| Formula | Space group | Functional | Result |
|---|---|---|---|
| monoclinic NiPdO3 | P2_1/c, No. 14 | r²SCAN | net magnetization 0.00 Bohr magnetons per atom |
| monoclinic Sc2Hf3MoN6(131) | C2/m, No. 12 | r²SCAN | surface energy per unit area 1.57 J/m2 |
| LiZnGaSi3S3 | Pmc21 | r²SCAN+rVV10 | degree of flatness of the equilibrium particle shape 2.41; dominant facet family's share of the equilibrium crystal shape (ECS) area 57 %; average surface energy γ_avg of the Wulff particle 0.67 J/m2 |
| orthorhombic Ga2IrO6(101) | Pnnm, No. 58 | r²SCAN | surface energy per unit area 0.58 J/m2 |
| rhombohedral InSb3O6(PO4)2 | R-3m, No. 166 | r²SCAN+rVV10 | atomic volume 13.1 Å3/atom |
| monoclinic ScIn(NH2)S2Cl | P2_1/m, No. 11 | HSE06+D3 | heat of formation -1.14 eV per atom |
| cubic Ca3FeAlSi3O12 | Ia-3, No. 206 | r²SCAN+U | density 3.72 g/cm^3; signed distance to the hull of all other phases (positive above) 3 meV atom⁻¹ |
| orthorhombic Si3O3N2 | Cmc2_1, No. 36 | r²SCAN | theoretical lowest direct bandgap 5.62 eV |